Computed values

r²SCAN with semicore states gives an O atom (bonded to 2 Ga and 1 Zn at 1.84 to 1.91 Å) in amorphous InGaZnO4 (a-InGaZnO4) (defect-free, quenched sample 7) (remark: such values missed their lab check; a learned potential made the glass) a C_Q(¹⁷O) of 4.38 MHz.

ωB97M-V//r²SCAN+rVV10 predicts that the reaction Zn(CH3)* + F* → Zn vacancy + ZnF(CH3)(g) at a top Zn atom (originally bonded to 4 F and 1 O) on fluorinated w-ZnO(10-10) (11.9 F/nm²) (1.34 nm² cell) (remark: not checked against measurements; the surface is metastable, as it has a lower form) has an etch product desorption energy of 1.81 eV.

transition-state theory on RPBE//r²SCAN+rVV10 gives the etch step F2(g) → F (on a further Ge and a further Si) + F (on a further Si), with the surface's Ge-Si parted (the first reaction of F2 near the Si-Ge back bond of (*Ge)SiF3; once the site has reacted with 2 F2; Ge in place of three of the site's Si neighbours) on Si(100)-(2×1), with one F on each dimer atom (1.18 nm² cell) (remark: r2SCAN+rVV10 missed its lab check on barriers; a lower path may exist; another bond may react more easily; the saddle may be that of another motion) a log10 of the rate per empty site in s⁻¹ for gas-phase reactant at 1 Torr crossing the barrier at 25 °C of -5.5, a log10 of the rate per empty site in s⁻¹ for gas-phase reactant at 1 Torr crossing the barrier at 250 °C of -1.8 and a log10 of the rate per empty site in s⁻¹ for gas-phase reactant at 1 Torr crossing the barrier at 600 °C of 0.3.

transition-state theory on optB88-vdW//r²SCAN+rVV10 gives the reaction O-H* + RuO4 → O-RuO3(OH)* on a-HfO2 slab with 6.7 surface OH per nm² (1.19 nm² cell, gas at 10 Pa) (remark: r2SCAN+rVV10 missed its lab check on sticking probabilities; one patch of a glass that a learned potential made) a log10 of the backward rate constant (s⁻¹) at 250 °C of 9.6.

ωB97M-V without VV10//ωB97X-D3(BJ) gives gaseous BF(NH2) (name: amidofluoroboron) an electric dipole moment of 2.49 D.

r²SCAN ΔSCF on r²SCAN+rVV10 geometries gives an O atom (bonded to Mo) of intact adsorbed MoOCl4 on amorphous SiO2 surface with OH at an areal density of 4.1 nm⁻² (coverage 0.69 per nm²) (remark: its lab check passed, but had no case like this; one small patch, and a learned potential made the glass; the surface is metastable, as it has a lower form) an O 1s core ionization energy (relative to the vacuum level of the surface with no adsorbate, calibrated using one experimental peak) of 537.98 eV, an O 1s CLS relative to the substrate component of -0.22 eV, an O 1s CLS in the initial-state approximation, relative to the substrate peak of 1.51 eV and a core-hole screening contribution to the O 1s BE shift relative to the substrate signal of -1.73 eV.

B2GP-PLYP-D3(BJ)//ωB97X-D3(BJ) predicts that the gas-phase dissociative electron attachment e⁻ + ScCl2(OiPr) → ScCl(OiPr) + Cl⁻ (remark: not checked against measurements) has a thermochemical onset at 0 K of 1.77 eV.

PBE0-D3(BJ)//ωB97X-D3(BJ) predicts that the gas-phase dissociative ionization e⁻ + Si(NEtMe)(OMe)2 → Si(OMe)2⁺ + NEtMe + 2 e⁻ (remark: not checked against measurements) has a thermochemical onset at 0 K of 10.37 eV.

r²SCAN+rVV10 predicts that the reaction SiMe2Cl2 → SiC2H6Cl* + Cl* (SiMe2Cl2 = dichlorodimethylsilane) on NH2/NH-terminated amorphous Si3N4 (4.3 NH2/nm², 4.3 NH/nm²) (1.16 nm² cell) (remark: this method missed its lab check on barriers; its edge-sharing tetrahedra may be unusually reactive; one patch of a glass that a learned potential made; the slab has a lower form) has an energy barrier with respect to the adsorbed state of 0.81 eV and a ΔE‡ relative to the separated reactants of 0.24 eV.

ωB97M-V//ωB97X-D3(BJ) predicts that the gas-phase dissociation Se(OH)(OMe)⁺ → Se(OH)⁺ + OCH3 (remark: not checked against measurements) has an energy of dissociation at 0 K of 3.04 eV.

r²SCAN+rVV10//rev-vdW-DF2 gives cyclo-C(CCH3)CCHCHCH_ads at the Ni/Si-terminated NiSi(111) surface (remark: the same calculation in rev-vdW-DF2 missed its lab check) a formation energy referenced to gas-phase CH4 and H2 of 7.92 eV.

r²SCAN+rVV10 predicts that atomic F adsorbed on bare Ag(111) (coverage 0.87 per nm²) has an E_def(surface) of 0.08 eV, an interaction energy of the deformed adsorbate and surface of -3.86 eV, a non-local van der Waals contribution to the adsorption energy of -0.09 eV, a change in vibrational zero-point energy (ZPE) due to adsorption of 0.04 eV and a maximum harmonic frequency of the adsorbate of 313 cm^-1.

r²SCAN+rVV10 gives polar o-phase ZrO2 (Pca2_1) doped with Y on 6.25% of cation sites, with 1.56% of the O sites vacant for charge compensation and a further 1.56% vacant uncompensated (stress-free, one quasi-random Zr30Y2O62 cell, uniform polarization reversal with oxygen crossing the cation planes, through Pbcm) (remark: not checked against measurements) an energy barrier to polarisation reversal, ΔEb of 129.4 meV per formula unit, a relative energy of the reversed state (initial state = 0, dopants not redistributed) of 10.9 meV per formula unit and a spontaneous polarization Ps (half the switched charge along c) of 66.8 μC/cm2.

CCSD(T)//ωB97X-D3(BJ) predicts that the gas-phase dissociation TeCl(NEtMe) → TeCl + NEtMe (remark: not checked against measurements) has a bond dissociation energy (BDE) at 0 K of 2.03 eV.

PBE0-D3(BJ)//ωB97X-D3(BJ) predicts that the polar dissociation of an isolated C2H5Br molecule to CH2Br⁺ and CH3⁻ by electron impact (parent molecule: bromoethane) (remark: not checked against measurements) has a thermochemical onset at 0 K of 12.52 eV.

harmonic transition-state theory on RPBE//rev-vdW-DF2 predicts that the reaction Al(N(CH3)2)(CH3)2* → Al(CH3)2* + N(CH3)2* on Mo(321) has a log10 of the forward rate constant in s⁻¹ at 200 °C of 12.7, a log10 of the forward rate constant in s⁻¹ at 300 °C of 12.8, a log10 of the forward rate constant in s⁻¹ at 400 °C of 12.8, a log10 kb (s⁻¹ per site, unit coverages) at 300 °C of 3.6 and a log10 of the reaction probability per gas-surface collision at 300 °C of 0.0.

r²SCAN+rVV10//rev-vdW-DF2 gives HCOOH* → HCO* + OH* on CO/Rh(111) (CO precoverage = 6.0 nm⁻²) (1.01 nm² cell) (remark: not checked against measurements; the slab's lower magnetic state isn't used) a ΔrE for separately adsorbed species of -0.01 eV.

RPBE//r²SCAN+rVV10 predicts that the reaction SnCl2* + F* + SiCl4(g) → SnCl3* + SiFCl3(g) at a top Sn atom (originally bonded to 5 O and 1 F) on fluorinated (110) face of rutile-phase SnO2 carrying 9.3 fluorine atoms per square nanometer (1.29 nm² cell) (remark: not checked against measurements; a state may be metastable; sensitive to the slab's thickness) has a ΔE of ligand uptake of -1.18 eV.

optB88-vdW//rev-vdW-DF2 predicts that the reaction CH3CH2CH3* → CH3CH2CH2* + H* on Al/Co-terminated CoAl(110) (remark: the same calculation in rev-vdW-DF2 missed its lab check) has an activation energy (Ea) relative to the adsorbed reactant state of 0.72 eV and a transition-state energy referenced to the vapour-phase reactant of 0.31 eV.

LC-ωPBE-D3(BJ)/SMD//B3LYP-D4 predicts that the aqueous cleavage of the Si-N bond of Si(NH2)2-NH in the ring Si(NH2)2NH(SiH2NH) (a cluster model of silicon nitride) by H3PO4 (3 further explicit waters, etchant at 1 mol/L, associative path) (remark: this method missed its lab check; the change with temperature is unreliable; ωB97M-V's Si-N barriers are far below those from measured etch rates) has a log10 of the pseudo-first-order Eyring rate constant per bond in s⁻¹ at 80 °C and 1 mol/L etchant of 10.3 and a log10 of the pseudo-first-order Eyring rate constant per bond in s⁻¹ at 160 °C and 1 mol/L etchant of 8.8.

B2GP-PLYP-D3(BJ)//ωB97X-D3(BJ) predicts that electron ionization of gaseous MoF5(NH2) with neutral loss of MoF5 to leave NH2⁺ and 2 free electrons (remark: not checked against measurements) has a thermochemical onset at 0 K of 13.41 eV.

r²SCAN with HSE06 band edges predicts that the Ru interstitial (Ru_i) in Pb2ZrTiO6 (R3m, #160) (remark: a lower state may be missing; less sure for a partly filled d or f shell; an unsure finite-size correction; the host's gap is unsure) has a (4+/5+) CTL above the VBM of 1.06 eV and a (4+/5+) CTL below the CBM of 2.82 eV.

HSE06 on r²SCAN+rVV10 geometries gives m-Hf0.5Zr0.5O2 (space group P21/c) with substitutional La at 12.5% and Si at 6.25% of cation sites plus charge-compensating vacancies at 3.12% of O sites (stress-free, one quasi-random Hf13Zr13La4Si2O62 cell) (remark: not checked against measurements) a relative energy with respect to the ferroelectric Pca2_1 phase of -1.4 meV per formula unit.

transition-state theory on r²SCAN+rVV10 predicts that the reaction OH* + CF3C2H4SH → C3H4F3S* + H2O on amorphous Al2O3 with 7.2 OH per nm² (1.11 nm² cell, gas at 10 Pa) (remark: this method missed its lab check on sticking probabilities; a lower path may exist; one patch of a glass that a learned potential made; the slab has a lower form) has an Arrhenius activation energy of the surface reaction starting from the adsorbed state at 250 °C of 0.90 eV, a log10 of the prefactor of the reaction from the adsorbed state in s⁻¹ at 250 °C of 12.0, a common logarithm of the forward reaction rate coefficient (per second, from the adsorbed state) at 250 °C of 3.4, a log10 of the backward rate constant (s⁻¹) at 250 °C of 3.9 and a log10 of the reactive sticking coefficient at 250 °C of -6.3.

ωB97M-V//ωB97X-D3(BJ) gives the electron-attachment-induced cleavage of vapor-phase PFCl into neutral PF and the atomic chlorine anion (remark: not checked against measurements) a thermochemical onset at 0 K of 0.01 eV.

a collision-limit estimate on ωB97M-V//PBE0-D3(BJ) gives the gas-phase reaction AlMe2F → AlMe2 + F (remark: not checked against measurements) an upper bound on log10(k∞/s⁻¹) at 200 °C of -58.0, an upper bound on log10(k∞/s⁻¹) at 300 °C of -45.0 and an upper bound on log10(k∞/s⁻¹) at 400 °C of -35.9.

RPBE on r²SCAN geometries predicts that La_i in amorphous Ta50Si20N30 (relaxed from the largest voids, mean over sites) (remark: not checked against measurements; a learned potential made the glass) has a formation energy with μ_La = E(bulk La) of 0.74 eV.

PBE0-D3(BJ) gives the gas-phase reaction HfMe4 → HfMe3 + Me (remark: not checked against measurements) a BDE_298 of 330.2 kJ/mol and a ΔS of reaction at T = 298 K and p = 1 bar of 155 J/(mol K).

r²SCAN+rVV10 predicts that the reaction O-H* + InMe3 → O-InMe2* + CH4 (first ligand exchange) on hydroxylated monoclinic ZrO2(-111), with 4.5 bridging OH per nm² (1.33 nm² cell) (remark: not checked against measurements) has a net energy change from isolated reactants to isolated products of -2.19 eV, a ΔE_rxn from separated reactants to products still adsorbed on the surface of -2.36 eV and an energy change on desorption of the product molecule (adsorbed → gas) of 0.18 eV.

r²SCAN-D4//ωB97X-D3(BJ) gives gaseous BF(NH2)2 (name: diaminofluoroborane) (remark: not checked against measurements) an adiabatic IP of 9.26 eV.

r²SCAN+rVV10 + spin-orbit coupling predicts that Sb adatom on freestanding monolayer 1T-HfSe2 (remark: such values missed their lab check) has a (+/2+) CTL above the VBM of -0.17 eV, a (+/2+) CTL below the CBM of 0.95 eV, an ε(+2/+1) − E_vac of -5.89 eV, a (0/+) CTL above the VBM of 0.40 eV, a (0/+) CTL below the CBM of 0.38 eV and an ε(+1/0) − E_vac of -5.31 eV.

ωB97M-V//ωB97X-D3(BJ) gives gaseous CrO2I2 (name: diiododioxochromium) (remark: not checked against measurements; unsure, as CCSD(T) disagrees; the double hybrid and the other functionals disagree) an adiabatic ionization potential with rearrangement of the cation of 9.39 eV and an EA (adiabatic) of 4.30 eV.